DFT results

Ir₇Ga intermetallic (space group Fm-3m), neutral point defect Ir_{Ga}, 32-atom cell, Ga-rich by OFR2 (remark: doubtful: it includes the strain energy of another functional's geometry) -> ΔE_f 0.66 eV
CaIn2Ga2 (space group I4/mmm), neutral Ca interstitial, 25-atom cell, from the pure elements by DFT-LDA (remark: doubtful: it includes the strain energy of another functional's geometry) -> ΔE_f 0.22 eV
MgInBi (space group F-43m), neutral In interstitial, 24-atom cell, from the pure elements by r²SCAN (remark: doubtful) -> ΔE_f 1.09 eV
MgCdSeTe (space group Cc), neutral point defect V_{Cd}, 32-atom cell, from the pure elements by r²SCAN -> ΔE_f 3.16 eV
lithium thallium titanium chloride (LiTl₂TiCl₆) (space group R-3), neutral point defect V_{Li}, 40-atom cell, from the pure elements by PET-OMat-S (machine-learned potential) -> ΔE_f 1.60 eV
Ir₃Cu intermetallic (space group P4/mmm), neutral point defect Ir_{Cu}, 32-atom cell, Cu-rich by r²SCAN -> ΔE_f 0.25 eV
HfZrCS (space group P-3m1), neutral point defect V_{Hf}, 32-atom cell, from the pure elements by r²SCAN+SOC (remark: doubtful: it includes the strain energy of another functional's geometry) -> ΔE_f 4.10 eV
MoPt₃ intermetallic (space group P4/mmm), neutral point defect V_{Pt} (next to 12 Pt), 36-atom cell, Mo-rich by r²SCAN -> ΔE_f 1.01 eV
barium gallium silicide (Ba₅Ga₅Si) (space group P-6m2), neutral point defect Siᵢ, 33-atom cell, from the pure elements by r²SCAN+SOC (remark: doubtful: it includes the strain energy of another functional's geometry) -> ΔE_f 0.32 eV
Sc₄RuAg intermetallic (space group P4/mmm), neutral point defect V_{Sc} (next to 4 Ag and 9 Sc), 24-atom cell, from the pure elements by GGA-PBEsol -> ΔE_f 1.43 eV
AgCN₄H₄ (space group P-1), neutral point defect V_{H} (site 3 of 4), 40-atom cell, from the pure elements by rVV10 -> ΔE_f 1.90 eV
magnesium vanadium indium sulfide (Mg₂VIn₃S₈) (space group R-3m), neutral native vanadium interstitial, 28-atom cell, from the pure elements by r²SCAN -> ΔE_f -0.16 eV
niobium titanium carbide (Nb₅TiC₆) (space group C2/m), neutral point defect V_{C} (site 2 of 2), 36-atom cell, from the pure elements by HSE (remark: doubtful: it includes the strain energy of another functional's geometry) -> ΔE_f 0.16 eV
CaSc₂SiN₄ (space group Cmcm), neutral point defect V_{Sc}, 48-atom cell, from the pure elements by optB86b-vdW (remark: doubtful: it includes the strain energy of another functional's geometry) -> ΔE_f 9.89 eV
Cu₃NbS₃Se (space group R3m), neutral point defect V_{Nb}, 32-atom cell, from the pure elements by DFT-LDA (remark: doubtful: it includes the strain energy of another functional's geometry) -> ΔE_f 6.38 eV
ZnGa2SSe3 (space group P1), neutral Se vacancy (site 1 of 3), 35-atom cell, from the pure elements by r²SCAN -> ΔE_f 2.77 eV
Ge₅S₂Se₂Te (space group Cm), neutral point defect V_{Ge} (next to 4 S, 1 Se and 1 Te), 30-atom cell, from the pure elements by mBEEF (remark: doubtful: it includes the strain energy of another functional's geometry) -> ΔE_f -0.14 eV
TiTa₂Fe₃ intermetallic (space group P4/mmm), neutral point defect V_{Ti}, 24-atom cell, from the pure elements by r²SCAN+rVV10 (remark: doubtful) -> ΔE_f 4.50 eV
Sn4S5 (space group I4/m), neutral H interstitial, 36-atom cell, S-rich by MACE-MPA-0 (machine-learned potential) -> ΔE_f -0.29 eV
VPd₉Zn₂ intermetallic (space group P4/mmm), neutral point defect Vac_{V}, 48-atom cell, from the pure elements by PET-OMat-S (machine-learned potential) -> ΔE_f 2.48 eV
niobium rhodium silicide (NbRhSi) (space group Pnma), neutral point defect Nb_{Rh}, 24-atom cell, from the pure elements by HSE (remark: doubtful: it includes the strain energy of another functional's geometry) -> ΔE_f 2.36 eV
Ba2CuWO6 (space group I4/mmm), neutral Ba vacancy, 30-atom cell, from the pure elements by GGA-PBEsol (remark: doubtful) -> ΔE_f 8.11 eV
hafnium zirconium titanium silicide (HfZrTi₂Si₈) (space group Pm), neutral point defect V_{Si} (site 6 of 8), 24-atom cell, from the pure elements by GGA-PBEsol -> ΔE_f 1.41 eV
Zr₆FeSn₂ intermetallic (space group P-62m), neutral point defect Snᵢ, 27-atom cell, from the pure elements by HSE (remark: doubtful: it includes the strain energy of another functional's geometry) -> ΔE_f 1.68 eV
titanium ruthenium oxide (TiRuO₃) (space group R-3), neutral point defect Ti_{Ru}, 40-atom cell, from the pure elements by HSE (remark: doubtful: it includes the strain energy of another functional's geometry) -> ΔE_f -4.10 eV
Zr₄InGeN₂ (space group P-6m2), neutral point defect Ge_{In}, 32-atom cell, from the pure elements by r²SCAN+D3(BJ) -> ΔE_f 0.13 eV
SrPtGa₆ intermetallic (space group P4/mmm), neutral point defect Ga_{Pt}, 32-atom cell, from the pure elements by HSE (remark: doubtful: it includes the strain energy of another functional's geometry) -> ΔE_f 2.28 eV
BeCdGe2As4 (space group I-4), neutral Li interstitial, 32-atom cell, from the pure elements by r²SCAN+rVV10 (remark: doubtful: it includes the strain energy of another functional's geometry) -> ΔE_f -0.07 eV
Ca2Rh4InGa3 (space group P-4m2), neutral Rh-on-Ga antisite (5-fold site), 30-atom cell, from the pure elements by PET-OMAD-S (machine-learned potential) -> ΔE_f 2.46 eV
indium gallium antimonide (In₇GaSb₈) (space group Pmm2), neutral point defect V_{In} (site 1 of 5), 32-atom cell, from the pure elements by GGA-PBEsol (remark: doubtful) -> ΔE_f 2.15 eV
niobium tungsten aluminum nitride (NbW₂AlN₄) (space group Pm), neutral point defect V_{N} (site 1 of 4), 32-atom cell, from the pure elements by PET-OMAD-S (machine-learned potential) -> ΔE_f 2.34 eV
InGa4N5 (space group Cm), neutral N vacancy (site 4 of 5), 30-atom cell, from the pure elements by GGA-PBEsol -> ΔE_f 2.36 eV